Simulation summary

compound & symmetry & case & method & remark & result \\
\hline
a free-standing (101) film of 4 cation layers cut from polar orthorhombic (Pca21) ZrO2 & - & polar axis c, with 3 H2O taken up on each face and 1 × (H⁺ taken off on the positive face and H⁺ added on the negative face) per 37 Å² cell & PBEsol on r²SCAN+rVV10 geometries & not checked against measurements & surface energy (mean of both faces, relative to the crystal and free H2O at 0 K) -0.19 J/m²; total energy referenced to the bulk monoclinic (P21/c) crystal and isolated H$_2$O molecules at T = 0 K -57.3 meV per cation; polymorph energy of the bulk from which the slab was cut, measured from the monoclinic (P21/c) bulk 52.3 meV per cation; reaction energy ΔE$_{rxn}$ for H$_2$O uptake (per cell, bare-film reference, negative if downhill) -8.371 eV \\
gaseous TeI⁺ & - & triplet, cation of: tellurium monoiodide & r²SCAN-D4//ωB97X-D3(BJ) & the singlet is spin-contaminated, so the true gap is probably about twice this & E(singlet) − E(triplet) 0.25 eV \\
gas-phase dissociative ionization e⁻ + ZnCp2 → ZnCp + Cp⁺ + 2 e⁻ & - & - & r²SCAN-D4//ωB97X-D3(BJ) & not checked against measurements & thermodynamic threshold energy at 0 K 10.58 eV \\
reaction RuO(tmm)* → Ru(tmm)* + O* on Ru(0001) & - & tmm: trimethylenemethane & harmonic transition-state theory on optB88-vdW//rev-vdW-DF2 & the same calculation in rev-vdW-DF2 missed its lab check on barriers; the saddle has no imaginary mode on a rigid slab & log10 of the rate constant of the forward reaction in s⁻¹ at 200 °C 8.4; log10 of the rate constant of the forward reaction in s⁻¹ at 300 °C 9.2; log10 of the rate constant of the forward reaction in s⁻¹ at 400 °C 9.8; log₁₀(k_−1/s⁻¹), reverse step, per site with θ = 1 for each reacting adsorbate, T = 300 °C 7.8 \\
SiClI3 adsorbed on Si-terminated ZrSi2(021) (axes c < a < b) & - & - & r²SCAN+rVV10//rev-vdW-DF2 & the same calculation in rev-vdW-DF2 missed its lab check on binding energies; some starts fell apart, so it may be short-lived & G$_{ads}$ (harmonic), 10 Pa, 200 °C 0.60 eV; G$_{ads}$ (harmonic), 10 Pa, 300 °C 0.85 eV; G$_{ads}$ (harmonic), 10 Pa, 400 °C 1.10 eV \\
acetylacetone (enol) adsorbed on α-cristobalite SiO2(101) with 4.9 F per nm² & - & undissociated, 0.61 molecules/nm² & ωB97M-V//r²SCAN+rVV10 & not checked against measurements & adsorption energy (negative if bound) -0.59 eV \\
AgCd & Pm-3m & r2SCAN structure & LAK & the lattice has imaginary phonons at 295 K in one or more functionals & average Fermi velocity 16.0 ×10⁵ m/s \\
alpha-Al$_2$O$_3$ & - & argon in an interstitial position (Ar$_\text{i}$) & DFT-r2SCAN & the guest may have taken a host atom's site; this charge state isn't settled; may be far off, from a poor partition & Bader charge on Ar for defect charge state q = +4 -0.09 e \\
reaction Ti(CH3NCH2)(N(CH3)2)Cl2* → Ti(N(CH3)2)Cl2* + CH3NCH2* on Al-terminated Al3Ti(110) & - & - & rev-vdW-DF2 & - & stretched Ti-N bond length in the TS geometry (bond breaking) 3.41 Å; abs(ν$_{imag}$) at the TS, rigid slab 58 1/cm; net QTAIM charge on the adsorbate in the transition state -2.22 e; ZPE correction to the forward barrier -0.04 eV \\
gas-phase reaction Al(tBu)3 → AlH(tBu)2 + Me2C=CH2 & - & - & transition-state theory on ωB97M(2)//PBE0-D3(BJ) & not checked against measurements & log10 of the first-order rate coefficient at the high-pressure limit, in s⁻¹, at 200 °C -1.6; log10 of the first-order rate coefficient at the high-pressure limit, in s⁻¹, at 300 °C 1.0; log10 of the first-order rate coefficient at the high-pressure limit, in s⁻¹, at 400 °C 2.8 \\
gaseous Co(HCOO)Cp & - & - & ωB97M-V//ωB97X-D3(BJ) & - & ground-state multiplicity 4 \\
electron-induced dipolar dissociation of gaseous TiI4 into I⁻ and TiI3⁺ & - & - & r²SCAN-D4//ωB97X-D3(BJ) & not checked against measurements & thermodynamic threshold energy at 0 K 7.70 eV \\
polar orthorhombic (Pca21) HfO2 with Mg on 3.12% of the cation sites and compensating vacancies on 1.56% of the O sites & - & stress-free, one quasi-random Hf31MgO63 cell, single domain, axis 1 the long one and 3 along the polarization as counted from fluorite & DFT (LDA) & not checked against measurements & stiffness tensor element c$_{44}$ 89 GPa; stiffness tensor element c$_{55}$ 92 GPa; stiffness tensor element c$_{66}$ 132 GPa \\
antipolar orthorhombic Pbca HfO$_2$ with 1.56% uncompensated O vacancies on the O sites & - & clamping: polar-phase (001) plane at +2% biaxial strain, orientation: lowest in energy for this phase, cell: Hf$_{32}$O$_{63}$ & DFT-r2SCAN & not checked against measurements & shortest pseudocubic lattice parameter 4.928 Å; intermediate pseudocubic lattice constant 5.130 Å; longest pseudocubic lattice parameter 5.349 Å \\
polar orthorhombic (Pca21) Hf0.5Zr0.5O2 with La on 6.25% of the cation sites and F on 3.12% of the anion sites & - & stress-free, one quasi-random Hf15Zr15La2O62F2 cell & r²SCAN+rVV10 & - & orientationally averaged static dielectric constant, clamped cell 23.6; ε$_a$ at fixed strain (static, long axis) 20.2; ε$_{22}$^S (static) 25.2; static relative permittivity ε$_r$ along the polar c-axis at constant strain 25.3 \\
loss of one Br atom from adsorbed WOBr to the W(110) surface, leaving WO* and Br* & - & - & RPBE//rev-vdW-DF2 & - & barrier height from the adsorbed reactant to the transition state 0.62 eV \\
H-terminated Si(001)-(2×1) & - & neutral Te atom on Si's site, 2.36 nm² surface cell & RPBE//r²SCAN+rVV10 & r2SCAN+rVV10 missed its lab check; includes a rearrangement of the surface & energy change on moving the atom from the ninth to the third layer, beneath a dimer row -0.27 eV \\
vacuum-separated Hf$_{0.5}$Zr$_{0.5}$O$_2$ (100) slab containing 6 cation planes and constructed from the non-centrosymmetric orthorhombic structure (space group Pca2_1) & - & polar axis c, Hf and Zr in alternate planes, 1×2 cell, bare, doped with 1 Ge for Hf per 51 Å² cell, dopants in the outermost cation layer at the face with the lower vacuum level before doping & r²SCAN on r²SCAN+rVV10 geometries & not checked against measurements; the doped film is only metastable & solution energy (rutile GeO$_2$ consumed, monoclinic HfO$_2$ formed) -0.608 eV per Ge; vacuum-level step of the doped film minus that of the undoped film (each as the originally higher-level face minus the other) 0.07 eV \\
clean (110) surface of molybdenum in comparison with amorphous SiO$_2$ bearing 4.1 OH per square nanometer & - & initial uptake of HfCl4 after the inhibitor butanal (100 Pa; a full layer wherever it stays), precursor gas at 10 Pa & transition-state theory on r²SCAN+rVV10 (no better than guessing on published processes) & this method missed its lab check on sticking probabilities; first steps on ideal surfaces, not a film's selectivity; one patch of a glass that a learned potential made; the limits are for a further step that takes 1 s or no time; the slab has a lower form; this approach missed its lab check on selectivity; uptake on Mo(110) may be too high & lower limit of log10 r$_{uptake}$(Mo(110)) − log10 r$_{uptake}$(SiO$_2$) at 150 °C -21.0; lower limit of log10 r$_{uptake}$(Mo(110)) − log10 r$_{uptake}$(SiO$_2$) at 250 °C -20.1; lower limit of log10 r$_{uptake}$(Mo(110)) − log10 r$_{uptake}$(SiO$_2$) at 350 °C -19.6; upper estimate of log10 of the uptake rate on Mo(110) relative to SiO$_2$ at 150 °C -8.0; upper estimate of log10 of the uptake rate on Mo(110) relative to SiO$_2$ at 250 °C -7.2; upper estimate of log10 of the uptake rate on Mo(110) relative to SiO$_2$ at 350 °C -6.6 \\
Mo & Im-3m & - & PBEsol + non-self-consistent spin-orbit coupling on rescaled r²SCAN geometries & not checked against measurements & bulk ballistic conductance per unit area along [1-1-1] at 300 K 1.28 ×10¹⁵ S/m² \\
substitutional N at the O site in a-InGaZnO with In:Ga:Zn = 4:1:1 & - & parent site O, CN = 4: Zn (2.02 Å), In (2.16, 2.16, 2.39 Å) & DFT-HSE06 & a learned potential made the glass; not checked against measurements, and a related check on crystals missed; a single hole may be bound too weakly; one site in one model & (+/0) donor level below the conduction band 0.75 eV; (0/-) acceptor level below the conduction band 0.59 eV; (+/0) donor level above the valence band 1.40 eV; (0/-) acceptor level above the valence band 1.56 eV \\
gas-phase dissociative ionization e⁻ + SnF4(SMe2) → SnF3(SMe2)⁺ + F + 2 e⁻ & - & - & ωB97M-V//ωB97X-D3(BJ) & not checked against measurements & thermodynamic threshold energy at 0 K 12.09 eV \\
Ir(C2H4)2Cp adsorbed on Al/Ir-terminated IrAl(110) & - & - & rev-vdW-DF2 & this method missed its lab check & formation energy (against Ir(C2H4)2Cp(g)) -0.66 eV; energy of formation from Ir(s), CH$_4$(g) and H$_2$(g) 10.13 eV \\
one V atom on free-standing monolayer h-BN with a six-atom hole (one ring) & - & - & r²SCAN+rVV10 & this method missed its lab check & E$_{sheet}$ + E$_{free}$ atom − E$_{sheet}$+atom at the most stable site 5.80 eV; energy at the most stable site relative to bulk V -0.88 eV; energy at the most stable site relative to an adatom on the pristine sheet -5.13 eV \\
Si & No. 227 & S on an interstitial site at the Shockley partial with a 90° angle between Burgers vector and dislocation line, Burgers vector 1/6⟨112⟩, line along ⟨110⟩, glide plane (111), core structure: glide set, with the double-period reconstruction, one defect per 15.4 Å of line & DFT-r2SCAN & this method missed its lab check & defect–dislocation binding energy at E$_F$ = E$_V$ + 0.07 eV, positive for attraction 1.89 eV; defect–dislocation binding energy at E$_F$ = E$_V$ + 0.59 eV, positive for attraction 1.89 eV \\
HF/H$_3$O⁺ pathway for Si–O cleavage of the SiO_xN_y model cluster Si(NH$_2$)(OH)$_2$-OSiH$_3$ in water & - & 1 M pre-complexed etchant, +3 explicit H2O, associative route & PBE0-D3(BJ)/SMD//B3LYP-D4 & this method missed its lab check; the change with temperature is unreliable; probably overstates the barrier, as another protonated group would leave first & log10 of the per-bond transition state theory rate in s⁻¹ at 80 °C with 1 M preformed etchant complex 5.6 \\
the reaction RhCl2* → RhCl* + Cl* on Rh(211) precovered with 3.7 Cl per nm² & - & 1.07 nm² cell & harmonic transition-state theory on r²SCAN+rVV10//rev-vdW-DF2 & the same calculation in rev-vdW-DF2 missed its lab check on clean surfaces' barriers; the slab's lower magnetic state isn't used & log10 of the rate constant of the forward reaction in s⁻¹ at 200 °C 9.7; log10 of the rate constant of the forward reaction in s⁻¹ at 300 °C 10.2; log10 of the rate constant of the forward reaction in s⁻¹ at 400 °C 10.6; log₁₀(k_−1/s⁻¹), reverse step, per site with θ = 1 for each reacting adsorbate, T = 300 °C 10.2 \\
the gas-phase dissociation SnMe2F2⁻ → SnMeF2 + CH3⁻ & - & - & ωB97M-V//ωB97X-D3(BJ) & not checked against measurements & dissociation energy D_0 3.49 eV \\
clean RuAl(110) & - & surface Ru atom (bonded to 6 Al and 4 Ru, and to 2 O of the adsorbate; 0.1 Å above the adsorbate-free surface's top heavy atom) beside reacted O3 (split into 3 × O (on Al and Ru)), adsorption density 1.00 nm⁻² & r²SCAN+rVV10 & other products may be lower & shortest Ru–Al bond length 2.53 Å; longest Ru–Al bond length 2.87 Å; smallest bond length d(Ru–Ru) 2.88 Å; maximum Ru–Ru bond length 3.03 Å; shortest Ru–O_ads bond distance 2.04 Å; maximum Ru–O bond distance to the adsorbate 2.05 Å \\
gas-phase reaction SiCl(CH3)3 + Si(NH2)(OSiH3)3 → Si(CH3)3(NH2) + SiCl(OSiH3)3 & - & second reactant: a molecular model of an amino group on oxide; surface modeled: silicon oxynitride & ωB97M-V//ωB97X-D3(BJ) & not checked against measurements & enthalpy of the singlet transition state for step 1 of 2 relative to the separated reactants at 298 K 72.7 kJ/mol \\
gaseous SiMe3(acac) & - & name: (acetylacetonato)trimethylsilane & ωB97X-D3(BJ) & - & q$_{Hirshfeld}$(Si) 0.45 e; Hirshfeld fragment charge per coordinated methyl group -0.08 e; acac ligand charge (Hirshfeld) -0.22 e \\
MgO & No. 225 & carbon replacing oxygen (CO), charge +3, spin 1/2, about Cs symmetry, nucleus: C with 2 O at 1.43 Å and 4 Mg at 1.97 to 2.40 Å, part of the defect and with the most spin & r²SCAN on HSE06 geometries & this charge is never the stable one; in a test radical the isotropic part was over 25% off the all-electron value & ¹³C isotropic hyperfine parameter a$_{iso}$ 167 MHz; dipolar ¹³C hyperfine coupling constant T (A∥ = a$_{iso}$ + 2T) 79.3 MHz \\